Computed values

| crystal | symmetry | case | method | remark | result | experiment |
|---|---|---|---|---|---|---|
| β-ThAs2 | - | - | DFT-r2SCAN | - | average DOS within approximately ±0.2 eV of the Fermi level 0.320 states/eV per atom | - |
| PtTiSi | F-43m | - | DFT-r2SCAN | - | ΔH_f -1.04 eV per atom | - |
| Sn3PbO8 | Cmmm | - | DFT-PBE | - | G_Hill 71.73 GPa; VRH Young's modulus 186.2 GPa | - |
| ordered Ge0.125Si0.875 | P-43m | - | DFT-PBE | without LO-TO splitting | ω_max(Γ) 491 cm^-1 | - |
| Cu2SSe | P-6m2 | - | r2SCAN+rVV10 | - | lowest zone-center optical phonon frequency (negative if imaginary) 92.18 cm^-1 | - |
| GaIn2N2As | Imm2 | - | PET-OMAD-S+D3(BJ) (machine-learned potential) | without LO-TO splitting | ω_max(Γ) 573 cm^-1 | - |
| CuO | P6_3/mmc | external pressure of 4.5 GPa | PBE+D3(BJ) | - | a-axis lattice constant 3.195 Å; c-axis lattice parameter 15.65 Å; crystallographic density D_x 5.726 g cm⁻³; avg. NN distance r_NN 1.845 Å; shortest Cu–neighbor distance in the first coordination shell 1.845 Å; longest Cu bond length in the first coordination shell 1.846 Å | CuO (tenorite, C2/c) at ambient pressure: density = 6450 kg/m³ |
| Sb2GeO5 | Cmc21 | +0.75% shear strain between [100] and [001] | HSE06@PBE | - | calculated minimum direct band gap 3.466 eV | - |
| Li4Ag3NaS4 | P-43m | - | DFT (LDA) | - | ΔH_f -0.93 eV per atom | - |
| SnMo3Se8 | Pmm2 | - | GFN1-xTB (tight binding) | doubtful: it relaxed to a cell whose proportions differ from the given one's by over 8%; without LO-TO splitting | ω_max(Γ) 276 cm^-1 | - |
| NiPtFe2 | R-3m | - | DFT-r2SCAN | - | calculated E_gap 0.00 eV | - |
| MnCoPdNi | Pmm2 | - | DFT-PBE | - | average DOS within approximately ±0.2 eV of the Fermi level 0.732 states/eV per atom; mean magnitude of the group velocity on the Fermi surface 3.024 10⁵ m/s; spin polarization around the Fermi energy -57.95 %; maximum local spin moment 3.616 Bohr magnetons | - |